Calculated properties

According to r²SCAN, a substitutional Mg impurity at the Al site in AlTa3C2 (P6_3/mmc, #194) (substituted fraction x = 1/8) has a N(E) within ~0.4 eV of E_F of 0.233 states/eV per atom.

At the r²SCAN level, the (100) surface plane of MgYbGe (Pnma, #62) (thickness t = 7.2 Å) (remark: doubtful) shows a calculated bandgap energy of 0.00 eV.

At the HSE level, the (100) surface plane of AlZn2MgCa (I-4m2, #119) (thickness t = 6.3 Å) shows a work function of 3.32 eV.

According to GGA-PBEsol, the neutral Cl vacancy in BiMgRbCl6 (P312, #149) (supercell size: 27 atoms) has a net μ_spin per cell of 1 μ_B and a maximum spin magnetic moment on a single atom of 0.293 μ_B.

At the MACE-MPA-0 (machine-learned potential) level, CoCrMn7 (Fmm2, #42) shows a bulk modulus B_0 of 106 GPa.

At the LDA level, a neutral O interstitial in MgBa2F6 (P-3m1, #164) (relative to the pure elements, supercell of 27 atoms) (remark: doubtful: it includes the strain energy of another functional's geometry) shows a ΔE_f of 2.52 eV.

According to MACE-MPA-0+D3(BJ) (machine-learned potential), Ba4PBr5 (Immm, #71) has a bulk modulus B_0 of 24 GPa.

At the GGA-PBEsol level, the neutral N vacancy in GaPdLaN (P4/nmm, #129) (relative to the pure elements, supercell of 32 atoms) shows a ΔE_f of 2.32 eV.

At the GGA-PBEsol level, Cd4MgSTe2Se2 (C2/m) (remark: doubtful: the average over energy may be far from the value at the Fermi level itself, and can even change the other way) shows a N(E) within ~0.4 eV of E_F of 0.263 states/eV per atom.

According to HISS, the (10-10) surface plane of Cu3Ni3Ti2 (R32, #155) (thickness t = 5.9 Å) has a N(E) within ~0.2 eV of E_F of 0.461 states/eV per atom.

At the r²SCAN+D3(BJ) level, a substitutional Si impurity at the Sb site (6-fold site) in YSb4Te7 (P-3m1, #164) (substituted fraction x = 1/12) (remark: doubtful: it includes the strain energy of another functional's geometry) shows a substitutional energy of 0.36 eV.

According to HSE, Ir3CoTi4As4 (P-43m, #215) has a formation energy per atom of -1.01 eV per atom.